Crystal & Space group & Case & Theory & Remark & Result \\
\hline
hexagonal Ta2AlC & #194 & Na diffusing by the vacancy mechanism, on Al's site, paired with a vacancy of Al & r2SCAN & not checked against measurements; activation energies built on it missed their lab check & migration barrier (within the (001) plane) 0.88 eV; top of the highest hop in which the guest moves (above the lowest guest-vacancy pair) 0.76 eV \\
zinc-blende InP & F-43m & Sb migration by the interstitial mechanism, path: the lowest for long-range travel, charge +1 & PBEsol & - & migration barrier 0.89 eV \\
hexagonal VN & #187 & interstitial Ge diffusion & optB86b-vdW on r2SCAN geometries & not checked against measurements & migration barrier (in all three dimensions) 1.53 eV; solution energy at the highest saddle (against bulk Ge) 13.13 eV; energy of the true interstitial above the lowest form, where it takes a host atom's site 0.28 eV; migration barrier as a true interstitial, never resting on a host atom's site 1.26 eV \\
diffusion of the Ti vacancy along the Σ5 (210)[001] symmetric tilt grain boundary in rock-salt TiN & - & - & RPBE & not checked against measurements & migration barrier (along [001]) 3.08 eV; migration barrier (along [1-20]) 2.99 eV; migration barrier in the easiest direction minus the bulk's -0.54 eV; migration barrier in the easiest direction minus the bulk's, plus the segregation energy -0.85 eV \\
hexagonal Ti3SiC2 & #194 & Os diffusing by the vacancy mechanism, on Si's site, paired with a vacancy of Si & PBEsol on r2SCAN geometries & not checked against measurements; activation energies built on it missed their lab check & migration barrier (within the (001) plane) 0.81 eV; top of the highest hop in which the guest moves (above the lowest guest-vacancy pair) 0.57 eV \\
WC & P-6m2 & Ta migration by the vacancy mechanism, on W's site, paired with a vacancy of W & optB86b-vdW on r2SCAN geometries & not checked against measurements; activation energies built on it missed their lab check & migration barrier (within the (001) plane) 3.96 eV; upper bound on the migration barrier (in all three dimensions) 4.04 eV; top of the highest hop in which the guest moves (above the lowest guest-vacancy pair) 3.18 eV \\
diffusion of the pair of substitutional Mo and a vacancy on Si sites along the (011) twin boundary in MnP-type NiSi & - & - & r2SCAN & not checked against measurements; a path might leave an antisite behind & migration barrier (along [100]) 1.65 eV; migration barrier (along [01-1]) 1.61 eV; migration barrier in the easiest direction minus the bulk's 0.29 eV; migration barrier in the easiest direction minus the bulk's, plus the segregation energy -0.34 eV \\
fluorite CaF2 & - & interstitial vanadium diffusion, path: the lowest for long-range travel, charge +2 & HSE06 & depends on the cell's size; not checked against measurements & migration barrier 2.38 eV; migration volume (positive if pressure raises the barrier) 13.6 Å³ \\
adsorbed silicon atom on the Si-terminated surface of (101)-oriented C11b WSi2 & - & ideal cut, lowest-energy termination & RPBE & the same calculation in r2SCAN missed its lab check on pure metals' adatoms; this ideal face wouldn't be stable in equilibrium & migration barrier (along [010]) 0.56 eV; migration barrier (across [010]) 0.59 eV \\
hexagonal TiB2 & #191 & Re diffusing by the vacancy mechanism, on Ti's site, paired with a vacancy of Ti & optB86b-vdW on r2SCAN geometries & not checked against measurements; activation energies built on it missed their lab check & migration barrier (within the (001) plane) 6.92 eV; upper bound on the migration barrier (in all three dimensions) 8.96 eV; top of the highest hop in which the guest moves (above the lowest guest-vacancy pair) 6.92 eV \\
orthorhombic TiSi & #62 & Hf diffusing by the vacancy mechanism, on Ti's site, paired with a vacancy of Ti, axes b < c < a & r2SCAN & not checked against measurements; activation energies built on it missed their lab check & migration barrier (along [010]) 3.49 eV; upper bound on the migration barrier (in all three dimensions) 4.08 eV; top of the highest hop in which the guest moves (above the lowest guest-vacancy pair) 3.31 eV \\
diffusion of the pair of substitutional W and a vacancy on Al sites in bulk L12 Al3Sc & - & - & PBEsol & not checked against measurements & migration barrier 2.22 eV \\
diffusion of the pair of substitutional W and a vacancy on Si sites in bulk C11b MoSi2 & - & - & PBEsol & not checked against measurements & migration barrier 1.12 eV \\
hexagonal Pd2Si & #189 & Sb diffusing by the vacancy mechanism, on Pd's site, paired with a vacancy of Pd & PBEsol on r2SCAN geometries & not checked against measurements; the whole cell distorts, so it may depend on the cell's size; an upper bound; activation energies built on it missed their lab check & migration barrier (within the (001) plane) 1.39 eV; upper bound on the migration barrier (in all three dimensions) 2.51 eV; top of the highest hop in which the guest moves (above the lowest guest-vacancy pair) 1.25 eV \\
hexagonal MoP & #187 & Zn diffusing by the vacancy mechanism, on Mo's site, paired with a vacancy of Mo & PBEsol on r2SCAN geometries & not checked against measurements; a structure wasn't relaxed in its final electronic state; a saddle isn't fully relaxed; activation energies built on it missed their lab check & migration barrier (within the (001) plane) 3.98 eV; upper bound on the migration barrier (in all three dimensions) 5.72 eV; top of the highest hop in which the guest moves (above the lowest guest-vacancy pair) 3.98 eV \\
diffusion of the Ni vacancy along the coincidence interface of Pnma NiSi(010) with Ta-terminated WC-type TaN(0001) & - & matched at 5:19 surface cells, rotated by 7.4°, TaN strained by 3.5% and -3% & PBEsol & the same calculation in r2SCAN missed its lab check; an idealized interface & migration barrier (along [100]) 1.61 eV; migration barrier (along [00-1]) 1.61 eV; migration barrier in the easiest direction minus the bulk's -0.40 eV; migration barrier in the easiest direction minus the bulk's, plus the segregation energy -1.44 eV \\
RuSi & Pm-3m & Be migration by the interstitial mechanism & optB86b-vdW on r2SCAN geometries & not checked against measurements & migration barrier (in all three dimensions) 0.94 eV; solution energy at the highest saddle (against bulk Be) 4.56 eV \\
NbSi2 & P6222 & Ni migration by the interstitial mechanism & RPBE on r2SCAN geometries & not checked against measurements & migration barrier (along [100]) 2.02 eV; migration barrier (in all three dimensions) 2.28 eV; solution energy at the highest saddle (against bulk Ni) 2.98 eV \\
hexagonal TaN & #187 & Sb diffusing by the vacancy mechanism, on N's site, paired with a vacancy of N & r2SCAN & not checked against measurements; a structure wasn't relaxed in its final electronic state; activation energies built on it missed their lab check & migration barrier (within the (001) plane) 4.68 eV; upper bound on the migration barrier (in all three dimensions) 6.57 eV; top of the highest hop in which the guest moves (above the lowest guest-vacancy pair) 4.64 eV \\
cubic CoSi2 & #225 & K diffusing by the vacancy mechanism, on Si's site, paired with a vacancy of Si & r2SCAN & not checked against measurements; an upper bound; activation energies built on it missed their lab check & migration barrier (in all three dimensions) 3.58 eV \\
ZrSiO4 & I41/amd & In migration by the interstitial mechanism, path: the lowest for long-range travel along one line, charge +1 & HSE06 & not checked against measurements & migration barrier 0.20 eV; migration volume (positive if pressure raises the barrier) 0.4 Å³; slope of the migration barrier with tensile biaxial strain in the (001) plane -5 meV/%; slope of the migration barrier with tensile strain under uniaxial stress along [100] -2 meV/% \\
zinc-blende GaP & F-43m & Zn migration by the interstitial mechanism, path: the lowest for long-range travel, charge +2 & HSE06 & not checked against measurements & migration barrier 0.66 eV; migration volume (positive if pressure raises the barrier) 0.0 Å³; slope of the migration barrier with tensile biaxial strain in the (001) plane 0 meV/%; slope of the migration barrier with tensile strain under uniaxial stress along [110] (minimum over orientations) -9 meV/%; slope of the migration barrier with tensile strain under uniaxial stress along [110] (maximum over orientations) 9 meV/% \\
tetragonal Mo2N & #141 & interstitial Cr diffusion & RPBE on r2SCAN geometries & not checked against measurements; the host's order may not be its lowest; the perfect host can distort, which makes this less sure & migration barrier (along [001]) 0.20 eV; migration barrier (in all three dimensions) 0.32 eV; solution energy at the highest saddle (against bulk Cr) 4.55 eV \\
hexagonal TaB2 & #191 & interstitial Ga diffusion & r2SCAN & not checked against measurements; the ideal crystal is unstable in this method & migration barrier (within the (001) plane) 2.93 eV; upper bound on the migration barrier (in all three dimensions) 4.29 eV; solution energy at the highest saddle (against bulk Ga) 11.41 eV; energy of the true interstitial above the lowest form, where it takes a host atom's site 3.93 eV; migration barrier as a true interstitial, never resting on a host atom's site 0.37 eV \\
hexagonal MoC & #187 & interstitial Ge diffusion & r2SCAN & not checked against measurements & migration barrier (within the (001) plane) 1.63 eV; upper bound on the migration barrier (in all three dimensions) 4.53 eV; solution energy at the highest saddle (against bulk Ge) 8.83 eV; energy of the true interstitial above the lowest form, where it takes a host atom's site 0.64 eV; migration barrier as a true interstitial, never resting on a host atom's site 3.86 eV \\
cubic TaC & #225 & interstitial Os diffusion & optB86b-vdW on r2SCAN geometries & not checked against measurements & migration barrier (in all three dimensions) 1.25 eV; solution energy at the highest saddle (against bulk Os) 11.37 eV \\
Si2N2O & Cmc21 & Ag migration by the interstitial mechanism, path: the lowest for long-range travel along one line, charge 0 & PBEsol & not checked against measurements & migration barrier 0.41 eV; migration volume (positive if pressure raises the barrier) 1.3 Å³ \\
orthorhombic ZrSi2 & #63 & Cu diffusing by the vacancy mechanism, on Si's site, paired with a vacancy of Si, axes c < a < b & optB86b-vdW on r2SCAN geometries & not checked against measurements; activation energies built on it missed their lab check & migration barrier (along [001]) 1.13 eV; upper bound on the migration barrier (within the (010) plane) 1.19 eV; upper bound on the migration barrier (in all three dimensions) 1.90 eV; top of the highest hop in which the guest moves (above the lowest guest-vacancy pair) 1.13 eV \\
tetragonal IrO2 & #136 & K diffusing by the vacancy mechanism, on Ir's site, paired with a vacancy of Ir & optB86b-vdW on r2SCAN geometries & not checked against measurements; a structure wasn't relaxed in its final electronic state; an upper bound; activation energies built on it missed their lab check & migration barrier (in all three dimensions) 4.53 eV; top of the highest hop in which the guest moves (above the lowest guest-vacancy pair) 1.77 eV \\
cubic AuAl2 & #225 & Sn diffusing by the vacancy mechanism, on Al's site, paired with a vacancy of Al & PBEsol on r2SCAN geometries & not checked against measurements; activation energies built on it missed their lab check & migration barrier (in all three dimensions) 0.97 eV; top of the highest hop in which the guest moves (above the lowest guest-vacancy pair) 0.93 eV \\
hexagonal NbB2 & #191 & Cr diffusing by the vacancy mechanism, on Nb's site, paired with a vacancy of Nb & r2SCAN & not checked against measurements; the ideal crystal is unstable in this method; activation energies built on it missed their lab check & migration barrier (within the (001) plane) 5.43 eV; upper bound on the migration barrier (in all three dimensions) 8.25 eV; top of the highest hop in which the guest moves (above the lowest guest-vacancy pair) 2.81 eV \\
cubic NiAl & #221 & Si diffusing by the vacancy mechanism, starting from Si on Ni's site and a vacancy of Ni, whose lowest pair has Si moved to Al's site & optB86b-vdW on r2SCAN geometries & not checked against measurements; an upper bound; activation energies built on it missed their lab check & migration barrier (in all three dimensions) 1.94 eV; top of the highest hop in which the guest moves (above the lowest guest-vacancy pair) 0.95 eV \\